Simulation summary

With HSE06, we obtain for monoclinic Al1 As1 In3 N3 (Cm, No. 8) a ΔE<sub>f</sub> of -0.08 eV/atom.

With vdW-DF2, we obtain for MgCdSe2 (R3m) a ΔE<sub>f</sub> of -1.02 eV/atom.

With HSE06, we obtain for monoclinic Hf1 P2 Si1 (Pm, No. 6) a ΔE<sub>f</sub> of -0.80 eV/atom.

Calculations on KRb2CuO2 (I4/mmm) with PBEsol yield a ΔE<sub>f</sub> of -1.00 eV/atom.

Calculations on rhombohedral As1 Ga2 In5 Sb6 (R3m, No. 160) with SOGGA (remark: doubtful: it includes the strain energy of another functional's geometry) yield a ΔE<sub>f</sub> of -0.04 eV/atom.

Calculations on orthorhombic Mg3 O5 Zn2 (Immm, No. 71) with r2SCAN yield a ΔE<sub>f</sub> of -2.45 eV/atom.

Calculations on cubic Pd1 Sc1 Sn1 Zn1 (F-43m, No. 216) with r2SCAN+SOC yield a ΔE<sub>f</sub> of -0.56 eV/atom.

With revTPSS, we obtain for monoclinic Al5 As2 Sb3 (Cm, No. 8) (remark: doubtful: it includes the strain energy of another functional's geometry) a ΔE<sub>f</sub> of -0.21 eV/atom.

With SevenNet-l3i5 (machine-learned potential), we obtain for orthorhombic Ag1 Pd6 Pt2 (Immm, No. 71) a ΔE<sub>f</sub> of -0.03 eV/atom.

With HSE06, we obtain for rhombohedral Bi1 Br6 Fr1 (R-3, No. 148) a ΔE<sub>f</sub> of -0.79 eV/atom.

Calculations on rhombohedral Hg6 S2 Se5 Zn1 (R3m, No. 160) with r2SCAN+SOC (remark: doubtful: it includes the strain energy of another functional's geometry) yield a ΔE<sub>f</sub> of -0.34 eV/atom.

With MACE-MPA-0 (machine-learned potential), we obtain for orthorhombic Be1 Se1 Te3 Zn3 (Amm2, No. 38) a ΔE<sub>f</sub> of -0.51 eV/atom.